compound; system; theory; remark; result
otherwise hydrogen-terminated Si(110) surface; reaction Si2H6(g) → Si2H5* + H* (dissociative adsorption) at two bonded surface atoms (bare Ge and bare Ge), 1.25 nm² surface cell; transition-state theory on HSE06-D3(BJ)//r2SCAN+rVV10; r2SCAN+rVV10 missed its lab check on barriers; "log10 of the gas-surface reaction rate in s⁻¹ per free site at a reactant gas pressure of 1 Torr and 400 °C 0.7; log10 of the gas-surface reaction rate in s⁻¹ per free site at a reactant gas pressure of 1 Torr and 600 °C 1.0; log10 of the gas-surface reaction rate in s⁻¹ per free site at a reactant gas pressure of 1 Torr and 800 °C 1.3; log10 of the gas-surface reaction rate in s⁻¹ per free site at a reactant gas pressure of 1 Torr and 1000 °C 1.4; log10 k (s⁻¹) for barrier crossing from the adsorbed state, 400 °C 7.2; log10 k (s⁻¹) for barrier crossing from the adsorbed state, 600 °C 8.2"
Cl-saturated Si(001)-(2×1) surface; "reaction BH3(g) + Cl* → BH2* + HCl(g) (exchange with a surface group; the two bonds swap partners) at a surface Si atom, 2.36 nm² supercell"; transition-state theory on rev-vdW-DF2//r2SCAN+rVV10; not checked against measurements; "log10 of the pseudo-first-order rate constant (s⁻¹) for reaction of a free site with the gas at 1 Torr and 400 °C -7.7; log10 of the pseudo-first-order rate constant (s⁻¹) for reaction of a free site with the gas at 1 Torr and 600 °C -5.3; log10 of the pseudo-first-order rate constant (s⁻¹) for reaction of a free site with the gas at 1 Torr and 800 °C -3.7; log10 of the pseudo-first-order rate constant (s⁻¹) for reaction of a free site with the gas at 1 Torr and 1000 °C -2.5"
α-cristobalite SiO2(101) slab terminated by 4.9 single Si–OH groups per nm² of surface; "etch step (*O)2SiF2 + HBr(g) → (*O)SiBrF2 + *OH (HBr breaking the Si-O back bond; once the site has reacted with 1 HF), 1.63 nm² surface cell"; transition-state theory on rev-vdW-DF2//r2SCAN+rVV10; r2SCAN+rVV10 missed its lab check on barriers; "log₁₀[r(1 Torr, 25 °C)/s⁻¹] for reaction from the gas phase (r per free site) -16.6; log₁₀[r(1 Torr, 250 °C)/s⁻¹] for reaction from the gas phase (r per free site) -8.7; log₁₀[r(1 Torr, 600 °C)/s⁻¹] for reaction from the gas phase (r per free site) -4.4; log₁₀ of the surface reaction rate constant k (s⁻¹) from the adsorbed state at 25 °C -12.6; log₁₀ of the surface reaction rate constant k (s⁻¹) from the adsorbed state at 250 °C -2.1; log₁₀ of the surface reaction rate constant k (s⁻¹) from the adsorbed state at 600 °C 3.5"
otherwise hydrogen-terminated Ge(110) surface; reaction SiH4(g) → SiH3* + H* (dissociative adsorption) at two bonded surface atoms (bare Ge and bare Ge), 1.36 nm² surface cell; transition-state theory on r2SCAN+rVV10; this method missed its lab check on barriers; "log10 of the gas-surface reaction rate in s⁻¹ per free site at a reactant gas pressure of 1 Torr and 300 °C -1.3; log10 of the gas-surface reaction rate in s⁻¹ per free site at a reactant gas pressure of 1 Torr and 400 °C -0.7; log10 of the gas-surface reaction rate in s⁻¹ per free site at a reactant gas pressure of 1 Torr and 500 °C -0.2; log10 k (s⁻¹) for barrier crossing from the adsorbed state, 300 °C 5.5; log10 k (s⁻¹) for barrier crossing from the adsorbed state, 400 °C 6.4; log10 k (s⁻¹) for barrier crossing from the adsorbed state, 500 °C 7.0"
NH2/NH-terminated β-Si3N4(0001) (6.0 NH2/nm², 6.0 NH/nm²); "etch step (*N)2GeF2 + H2O(g) → (*N)GeF2(OH) + *NH (H2O breaking the Ge-N back bond; once the site has reacted with 1 HF; Ge in place of the reacting Si atom; the site also has a dative bond to *NH2), 1.50 nm² surface cell"; transition-state theory on HSE06-D3(BJ)//r2SCAN+rVV10; "r2SCAN+rVV10 missed its lab check on barriers; a higher saddle may lie on the way"; "log₁₀[r(1 Torr, 25 °C)/s⁻¹] for reaction from the gas phase (r per free site) -10.1; log₁₀[r(1 Torr, 250 °C)/s⁻¹] for reaction from the gas phase (r per free site) -5.2; log₁₀[r(1 Torr, 600 °C)/s⁻¹] for reaction from the gas phase (r per free site) -2.4; log₁₀ of the surface reaction rate constant k (s⁻¹) from the adsorbed state at 25 °C -8.7; log₁₀ of the surface reaction rate constant k (s⁻¹) from the adsorbed state at 250 °C 0.3; log₁₀ of the surface reaction rate constant k (s⁻¹) from the adsorbed state at 600 °C 5.1"
amorphous Al2O3 surface with an F coverage of 7.2 nm⁻²; ligand transfer F* + SiCl4 → Cl* + SiFCl3, which hands Cl to a top Al atom (originally bonded to 2 O and 2 F), 1.11 nm² surface cell; transition-state theory on ωB97M-V//r2SCAN+rVV10; "r2SCAN+rVV10 missed its lab check on barriers; one patch of a glass that a learned potential made; the surface is metastable, as it has a lower form"; "log10 of the rate of passing over the activation barrier in s⁻¹ per available site, gas reactant at 1 Torr, 150 °C -1.4; log10 of the rate of passing over the activation barrier in s⁻¹ per available site, gas reactant at 1 Torr, 250 °C -1.0; log10 of the rate of passing over the activation barrier in s⁻¹ per available site, gas reactant at 1 Torr, 350 °C -0.6; log10 k (k in s⁻¹) at 150 °C, starting from the adsorbed state 3.5; log10 k (k in s⁻¹) at 250 °C, starting from the adsorbed state 5.0; log10 k (k in s⁻¹) at 350 °C, starting from the adsorbed state 6.1"
H-terminated Si(001)-(2×1) apart from the reaction site, with one subsurface C atom directly below the reaction site; reaction SiHCl3(g) → SiHCl2* + Cl* (dissociative adsorption) at the two atoms of one dimer (bare Si and bare Si), 2.36 nm² surface cell; transition-state theory on HSE06-D3(BJ)//r2SCAN+rVV10 with a ωB97M-V cluster correction; r2SCAN+rVV10 missed its lab check on barriers; "log10 of the gas-surface reaction rate in s⁻¹ per free site at a reactant gas pressure of 1 Torr and 400 °C 3.3; log10 of the gas-surface reaction rate in s⁻¹ per free site at a reactant gas pressure of 1 Torr and 600 °C 2.9; log10 of the gas-surface reaction rate in s⁻¹ per free site at a reactant gas pressure of 1 Torr and 800 °C 2.7; log10 of the gas-surface reaction rate in s⁻¹ per free site at a reactant gas pressure of 1 Torr and 1000 °C 2.5; log10 k (s⁻¹) for barrier crossing from the adsorbed state, 400 °C 10.5; log10 k (s⁻¹) for barrier crossing from the adsorbed state, 600 °C 10.8"
clean GaN(000-1)-(2×2) surface with Ga adatoms; "reaction CH4(g) → CH3* + H* (dissociative adsorption; CH3 goes to the Ga adatom and H to the N rest atom) at an adatom and the nearest rest atom (bare Ga and bare N), 1.05 nm² surface cell"; transition-state theory on RPBE//r2SCAN+rVV10; r2SCAN+rVV10 missed its lab check on barriers; "log10 of the gas-surface reaction rate in s⁻¹ per free site at a reactant gas pressure of 1 Torr and 700 °C -2.7; log10 of the gas-surface reaction rate in s⁻¹ per free site at a reactant gas pressure of 1 Torr and 900 °C -1.6; log10 of the gas-surface reaction rate in s⁻¹ per free site at a reactant gas pressure of 1 Torr and 1100 °C -0.7"
fluorinated m-HfO2(-111) with 18.3 F/nm²; "ligand transfer F* + AlCl(CH3)2 → CH3* + AlFCl(CH3), which hands CH3 to a top Hf atom (originally bonded to 5 F and 3 O; already with 2 CH3 in place of as many F), 1.31 nm² surface cell"; transition-state theory on rev-vdW-DF2//r2SCAN+rVV10; "r2SCAN+rVV10 missed its lab check on barriers; a higher saddle may lie on the way; a surface atom is also pulled from its site; the barrier may be largely the molecule's release from another site; the products lie above the transition state; the starting surface has a lower form; the surface is metastable, as it has a lower form"; "log10 of the rate of passing over the activation barrier in s⁻¹ per available site, gas reactant at 1 Torr, 150 °C -2.5; log10 of the rate of passing over the activation barrier in s⁻¹ per available site, gas reactant at 1 Torr, 250 °C -2.2; log10 of the rate of passing over the activation barrier in s⁻¹ per available site, gas reactant at 1 Torr, 350 °C -2.0; log10 k (k in s⁻¹) at 150 °C, starting from the adsorbed state -2.0; log10 k (k in s⁻¹) at 250 °C, starting from the adsorbed state 0.7; log10 k (k in s⁻¹) at 350 °C, starting from the adsorbed state 2.5"